Simulation summary

Crystal	Space group	Case	Theory	Remark	Result
Ti–Co pair (neutral atoms, isolated)	-	lowest-energy state found, with respect to the isolated atoms	scalar-relativistic Hartree-Fock	not checked against measurements	energy relative to the separated atoms at R = 0.2 Å 11000.0 eV; energy relative to the separated atoms at R = 0.25 Å 6711.7 eV; energy relative to the separated atoms at R = 0.3 Å 4294.5 eV; energy relative to the separated atoms at R = 0.35 Å 2890.4 eV; energy relative to the separated atoms at R = 0.4 Å 2041.0 eV; energy relative to the separated atoms at R = 0.45 Å 1489.9 eV
gas-phase dissociation AlMe(tBu) → Al(tBu) + CH3	-	-	ωB97M-V//ωB97X-D3(BJ)	not checked against measurements	ΔE_diss(0 K) 1.81 eV
reaction Nb(CH3)3Cl2(g) + 3 SiH3N(CH3)2(g) → NbSi2(s) + 3 CH3NCH2(g) + SiCl2(g) + 9/2 H2(g) + 3 CH4(g)	-	-	CCSD(T) with measured sublimation enthalpies and rev-vdW-DF2's formation energy of the solid	-	heat of reaction at 298 K (ΔH) 0.17 eV
amorphous In-Ga-Zn oxide (In:Ga:Zn = 2:1:1)	-	Zn atom (bonded to 4 O; 3.92 Å from the defect) at interstitial H (charge -1; as a hydroxyl; nearest metals Ga at 2.3 Å, Zn at 2.5 Å, In at 2.7 Å, In at 2.8 Å and Zn at 2.8 Å)	r²SCAN	such values missed their lab check; a learned potential made the glass; it may ionize in a larger cell; metals trap two of the electrons, and in HSE06 such forms are almost never as stable as charge +1; includes a lasting rearrangement of the glass	C_Q(⁶⁷Zn) -12.3 MHz; EFG tensor asymmetry 0.88
GaAs	-	point defect B_As, charge 0, atom: As with 4 Ga at 2.40 to 2.49 Å, 4.4 Å from the defect	PBEsol ΔSCF on r2SCAN geometries	such values missed their lab check; one k-point can split like atoms by about 0.3 eV; less sure, as charge may have moved towards the hole	As 3d BE shift vs. pristine crystal 0.16 eV
adlayer of Me-amd on Ru/Si-terminated CsCl-type RuSi(110)	-	0.97 nm² cell, Me-amd: N,N'-dimethylacetamidinate	optB88-vdW//rev-vdW-DF2	not checked against measurements	adlayer energy of formation normalized per adsorbate, 1.0 adsorbates per nm², reference gases CH₄, NH₃ and H₂ 3.04 eV; adlayer energy of formation normalized per adsorbate, 2.1 adsorbates per nm², reference gases CH₄, NH₃ and H₂ 3.00 eV; adlayer energy of formation normalized per adsorbate, 3.1 adsorbates per nm², reference gases CH₄, NH₃ and H₂ 3.00 eV; adlayer energy of formation normalized per adsorbate, 4.1 adsorbates per nm², reference gases CH₄, NH₃ and H₂ 3.66 eV
product-side complex on the gas-phase ligand-exchange pathway from BBr₃ + Zn(C₂H₅)₂ to BBr₂CH₂CH₃ + Zn(C₂H₅)Br	-	spin multiplicity 1	ωB97X-D3(BJ)	-	molar entropy at 298 K and 1 bar referenced to the isolated reactants -172.5 J/(mol K); r(Br-Zn) for the shorter additional inter-reactant bond 2.60 angstrom; MBO(Br–Zn) for the shorter additional inter-reactant bond 0.42; bromine–zinc interatomic distance (longer additional reactant–reactant bond) 2.61 angstrom; Br–Zn Mayer bond order (longer extra bond linking the reactants) 0.41; overall charge on the first reactant's atoms by Hirshfeld (stockholder) partitioning -0.14 e
beta-Ga2O3	C2/m	interstitial H, charge +1, no free-carrier scattering, 1e20 defects/cm³, 300 K, relaxation-time approximation	r2SCAN + T-matrix and Boltzmann transport	this method missed its lab check on dopants that give free carriers; the defect's scattering is probably a little low	ν at 50% cumulative κ_L 2.2 THz; phonon mean-free-path threshold below which 50% of heat conduction occurs 86 nm